Computed values

crystal & symmetry & method & remark & bulk/shear modulus ratio & longitudinal sound velocity [km s⁻¹] & transverse acoustic velocity [km s⁻¹] & Debye sound velocity vD [km s⁻¹] & Debye temperature [K] & lower limit of lattice thermal conductivity [W/(m K)] \\
\hline
F2 O2 P1 Rb1 & No. 62 & r2SCAN meta-GGA & - & 2.19 & 3.13 & 1.67 & 1.86 & 216 & 0.55 \\
Co2 Ta1 Zn1 & No. 225 & r2SCAN meta-GGA & metallic, and in good metals electrons carry most of the heat & 1.81 & 5.35 & 3.02 & 3.36 & 427 & 1.2 \\
Pr5 Si3 & No. 140 & r2SCAN meta-GGA & metallic, and in good metals electrons carry most of the heat & 1.83 & 4.12 & 2.32 & 2.58 & 255 & 0.54 \\
Ga1 Ni4 Zn5 & No. 12 & r2SCAN meta-GGA & metallic, and in good metals electrons carry most of the heat & 2.60 & 4.93 & 2.49 & 2.79 & 353 & 1.0 \\
PbMgF6 & R-3 & r2SCAN meta-GGA & - & 0.90 & 3.35 & 2.24 & 2.45 & 304 & 0.76 \\
Ag4 Al2 Zn3 & No. 2 & r2SCAN meta-GGA & metallic, and in good metals electrons carry most of the heat & 2.38 & 4.52 & 2.35 & 2.63 & 313 & 0.82 \\
Gd1 Hg1 Pd1 & No. 189 & r2SCAN meta-GGA & metallic, and in good metals electrons carry most of the heat & 3.51 & 3.31 & 1.50 & 1.70 & 181 & 0.45 \\
Al1 Au6 Zr2 & No. 12 & r2SCAN meta-GGA & metallic, and in good metals electrons carry most of the heat & 4.00 & 3.79 & 1.64 & 1.85 & 210 & 0.57 \\
Ca2 In1 Zn1 & No. 225 & r2SCAN meta-GGA & metallic, and in good metals electrons carry most of the heat & 1.72 & 4.05 & 2.32 & 2.57 & 257 & 0.54 \\
Au8 Ga1 & No. 71 & r2SCAN meta-GGA & metallic, and in good metals electrons carry most of the heat & 14.0 & 3.03 & 0.77 & 0.88 & 101 & 0.38 \\
Ba1 P1 V1 & No. 129 & r²SCAN+rVV10 & metallic, and in good metals electrons carry most of the heat & 2.47 & 3.38 & 1.73 & 1.94 & 193 & 0.43 \\
La12 Si6 Sn1 & No. 204 & r2SCAN meta-GGA & metallic, and in good metals electrons carry most of the heat & 4.13 & 3.16 & 1.35 & 1.53 & 145 & 0.33 \\